1. gas-phase protolysis Ru(dmpd)2 + HCOOH → Ru(HCOO)(dmpd) + Hdmpd, Hdmpd: 2,4-dimethyl-1,3-pentadiene, dmpd: 2,4-dimethylpentadienyl: ωB97M-V//ωB97X-D3(BJ) κ$_{Eckart}$ (highest TS, 100 °C) 1, κ$_{Eckart}$ (highest TS, 200 °C) 1, κ$_{Eckart}$ (highest TS, 300 °C) 1, κ$_{Eckart}$ (highest TS, 400 °C) 1
2. InGaZnO$_{4}$ (IGZO) (P2/m), Ga–Zn complex (Ga$_{Zn}$–Zn$_{Ga}$), Ga and Zn ordered in rows, charge +1, spin 1/2, about C1 symmetry, nucleus: In with 6 O at 2.15 to 2.21 Å, 4.68 Å from the atom with the most spin: HSE ¹¹⁵In nuclear quadrupole coupling constant 143 MHz, η$_{Q}$ 0.71, net spin within the atom's Voronoi cell 0.000 electrons
3. the 180° domain wall on (10-10) in wurtzite Al0.500Mg0.250Si0.250N, the zigzag inversion boundary IDB*, one random arrangement of 216 sites: r2SCAN+rVV10 a-axis length of the single-domain crystal 3.118 Å, c-axis lattice parameter (single domain) 4.994 Å
4. the reaction CH3NCH* → CH3NC* + H* on Al/Rh-terminated RhAl(110): RPBE//rev-vdW-DF2 (remark: a much lower path may exist) forward activation barrier from the adsorbed reactant 0.87 eV
5. quartz (silica) (P3$_{2}$21), Cu incorporated on the Si sublattice (Cu$_{Si}$), charge 0, spin 3/2, about C2 symmetry, nucleus: O with 1 Si at 1.63 Å and 1 Cu at 1.78 Å, 1.78 Å from the atom with the most spin, mean of 2 alike: HSE smallest-magnitude principal value of the ¹⁷O hyperfine tensor -1.12 MHz, intermediate-magnitude principal value of the ¹⁷O hyperfine tensor -6.90 MHz, principal component of A(¹⁷O) with the largest absolute value -50.7 MHz, core spin-polarisation contribution to A$_{iso}$(¹⁷O) 19.4 MHz
6. bare Mo(110) vs. a-TiO$_{2}$ (4.1 OH/nm²), initial uptake of MoO2Cl2 after the inhibitor pyridine (100 Pa; a full layer wherever it stays), precursor pressure of 10 Pa: transition-state theory on rev-vdW-DF2//r2SCAN+rVV10 (no better than guessing on published processes) (remark: this method missed its lab check on sticking probabilities; first steps on ideal surfaces, not a film's selectivity; one patch of a glass that a learned potential made; this approach missed its lab check on selectivity; uptake on Mo(110) is rough; uptake on TiO2 may be too high) log10 of the ratio of the uptake rate on Mo(110) to that on TiO$_{2}$ at 250 °C -2.3, log10 of the ratio of the uptake rate on Mo(110) to that on TiO$_{2}$ at 400 °C -2.5, log10 of the ratio of the uptake rate on Mo(110) to that on TiO$_{2}$ at 550 °C -2.2
7. Al (aluminum) (Fm$\bar{3}$m), antimony replacing aluminum at the intrinsic stacking fault on the (111) plane: r2SCAN (VASP) Q$_{Bader}$(Sb), site nearest the fault plane -1.4 e, distance from Sb on the site closest to the fault plane to its nearest Al neighbor 2.903 Å, distance of the Sb atom from its nominal position when occupying the site nearest the fault plane 0.02 Å, Bader charge of Sb far from the fault -1.5 e, minimum Sb–Al distance far from the fault plane 2.902 Å, off-center displacement of Sb far from the fault 0.00 Å
8. an adlayer of atomic H on Si-terminated tetragonal MoSi2(112), 1.24 nm² cell: optB88-vdW//rev-vdW-DF2 (remark: not checked against measurements; the surface itself rearranges) average formation energy per adsorbate at a coverage of 14.5 nm⁻², relative to gas-phase H$_{2}$ -0.18 eV, average formation energy per adsorbate at a coverage of 16.9 nm⁻², relative to gas-phase H$_{2}$ -0.13 eV, average formation energy per adsorbate at a coverage of 19.4 nm⁻², relative to gas-phase H$_{2}$ -0.10 eV
9. amorphous HfO$_{2}$ with 6.7 OH per 100 Å² of surface, HfCl4 adsorbed on a full inhibitor layer of 3-hexyne (bound by hexyne + H* → C6H11*; 2.5 per nm²), less one molecule per cell,, 1.19 nm² supercell, gas pressure 10 Pa: transition-state theory on optB88-vdW//r2SCAN+rVV10 (remark: not checked against measurements; one patch of a glass that a learned potential made; with estimated vibrations) log10 of the equilibrium fractional coverage by the intact molecule at 250 °C, ignoring reactions 0.0
10. pair of neutral Nb and W atoms in vacuum, sign convention: + for a positive W end, state: lowest found: scalar-relativistic r2SCAN dipole moment with the atoms 0.35 Å apart -1.33 D, dipole moment with the atoms 0.4 Å apart -2.62 D, dipole moment with the atoms 0.45 Å apart 0.11 D, dipole moment with the atoms 0.5 Å apart -1.12 D, dipole moment with the atoms 0.6 Å apart -3.04 D, dipole moment with the atoms 0.7 Å apart -5.51 D
11. gaseous MoF2⁺, quartet, cation of: molybdenum difluoride: ωB97X-D3(BJ) ZPVE 0.106 eV
12. amorphous mixed oxide of indium, gallium and zinc in the atomic proportions 3:2:1, O atom (bonded to 4 In; 3.18 Å from the defect) at interstitial H (charge +1; as a hydroxyl; nearest metals In at 2.4 Å, In at 2.6 Å, Ga at 2.6 Å, Ga at 2.6 Å and Zn at 2.7 Å): r²SCAN (remark: such values missed their lab check; a learned potential made the glass; the sign means little, as η is near 1) ¹⁷O QCC (C_Q) -2.11 MHz, asymmetry parameter η of the electric field gradient tensor 0.92